Computed values

CH3 on F-precovered Ir(111) (13.6 F/nm²), A = 1.03 nm² by optB88-vdW//rev-vdW-DF2 (remark: the same calculation in rev-vdW-DF2 missed its lab check on clean surfaces) -> adsorption energy, with more negative values meaning stronger binding -2.45 eV, E_ads − E_ads(clean surface), positive if weaker -0.26 eV
β-phase Si3N4(0001) covered by 6.0 OH and 6.0 NH per nm², tricarbonyl(trimethylenemethane)ruthenium adsorbed on a full inhibitor layer of (dimethylamino)trimethylsilane (bound by SiMe3(NMe2) + H* → SiC3H9* + C2H7N; 2.0 per nm²), less one molecule per cell,, supercell area of 1.50 nm² by ωB97M-V//r2SCAN+rVV10 (remark: not checked against measurements; the slab has a lower form) -> molecular E_ads, negative for exothermic adsorption -0.77 eV
cleavage of the Si–O bond by H3PO4 in water for the SiF3-OSi(OH)3 cluster model of SiO2, 1 M etchant, 3 more waters treated explicitly, associative channel by ωB97M-V/SMD//B3LYP-D4 (remark: this method missed its lab check; the change with temperature is unreliable) -> Gibbs free energy barrier at 80 °C (largest rise from the reactants or any preceding minimum) 54.4 kJ/mol, log10 of the reaction rate per bond in 1/s from the Eyring equation at 80 °C with 1 M etchant 4.8, Gibbs free energy barrier at 160 °C (largest rise from the reactants or any preceding minimum) 74.3 kJ/mol, log10 of the reaction rate per bond in 1/s from the Eyring equation at 160 °C with 1 M etchant 4.0
monoclinic HfO2, (Sc_Hf + H_i) complex, net spin moment: 1 μB for charge -1, 0 μB for charge -2 by DD-r2SCAN (remark: one charge is never the lowest (negative U); the pair isn't bound at some charges; one vibration describes it poorly; such values missed their lab check) -> Huang–Rhys factor on the q = -1 potential energy surface, starting from the q = -2 structure 19, effective phonon energy ħΩ in charge state -1, along the -1/-2 configuration coordinate 100 meV, Huang–Rhys factor on the q = -2 potential energy surface, starting from the q = -1 structure 61, effective phonon energy ħΩ in charge state -2, along the -1/-2 configuration coordinate 54 meV
monoclinic ZrO2 (P21/c), As on O's site, charge 0, spin 1/2, on the O site with 3 Zr at a mean 2.09 Å, about C1 symmetry, nucleus: Zr with 6 O at 2.07 to 2.29 Å and 1 As at 2.53 Å, 2.53 Å from the atom with the most spin by HSE06 (remark: this charge is never the stable one; the isotropic part is numerically unsure by about 3 MHz; the isotropic part lacks core polarization) -> ⁹¹Zr hyperfine interaction tensor eigenvalue closest to zero -42.7 MHz, ⁹¹Zr principal hyperfine coupling constant of intermediate magnitude -45.2 MHz, A(⁹¹Zr) principal value (largest in magnitude) -69.8 MHz
the reaction CHC(C)O* + O* → CC(C)O* + OH* on Mo(111) by RPBE//rev-vdW-DF2 -> barrier height from the separately adsorbed reactants 1.58 eV
amorphous Ta2O5 with 4.7 OH per nm², reaction O-H* + MoCl5 → O-MoCl4* + HCl at a full inhibitor layer of acetylacetone (enol) (bound by Hacac + OH* → C5H7O2* + H2O; 3.1 per nm²), less one molecule per cell,, 1.27 nm² cell by r2SCAN+rVV10 (remark: not checked against measurements; one patch of a glass that a learned potential made; the slab has a lower form) -> transition-state level, with the zero of energy at the separated reactants -0.77 eV, energy barrier with respect to the adsorbed state 0.66 eV, ΔETS = ETS(with inhibitor) − ETS(without inhibitor), best site on each surface 1.38 eV, reaction energy with the products still adsorbed, referenced to the separated reactants -1.68 eV, overall energy change of reaction from isolated reactants to isolated products -1.33 eV
diamond cubic Si, (Sb_Si + V_Si) complex, net spin moment: 0 μB for charge +1, 1 μB for charge 0 by HSE06 (remark: the spin is unsure; other motions may carry the capture; such barriers missed their lab check, and real ones can be far lower) -> nonradiative electron capture barrier in the Marcus approximation, charge state +1 before capture 1.34 eV
gaseous GeMe3(NHMe), name: trimethyl(methylamino)germane by ωB97M-V without VV10//ωB97X-D3(BJ) (remark: not checked against measurements) -> static isotropic electronic polarizability α_iso 13.5 Å^3
AlHMe2 adsorbed on a free monolayer of MoS2, coverage 0.72 per nm², intact by r2SCAN+rVV10 -> deformation energy of the surface 0.01 eV, adsorbate distortion energy 0.10 eV, adsorbate-surface interaction energy relative to the deformed fragments -0.69 eV, adsorption energy contribution from nonlocal vdW correlation -0.29 eV
O-deficient, Y-doped monoclinic Hf0.5Zr0.5O2 (P21/c), 6.25% of cation sites holding Y and 1.56% of O sites empty for charge neutrality, in-plane cell vectors of the polar phase's (111) plane scaled by +2% biaxial strain, own orientation of lowest energy, one special quasi-random Hf15Zr15Y2O63 cell by HSE06 on r2SCAN+rVV10 geometries (remark: not checked against measurements) -> energy above the polar Pca2_1 film 1.8 meV per formula unit
Mo(HN(CH3)2)(N(CH3)2)3(NH2) adsorbed on Mo/N-terminated β-Mo2N(001) by r2SCAN+rVV10//rev-vdW-DF2 (remark: the same calculation in rev-vdW-DF2 missed its lab check; may include the slab's own magnetism) -> formation energy referenced to solid Mo and gas-phase CH4, NH3 and H2 3.77 eV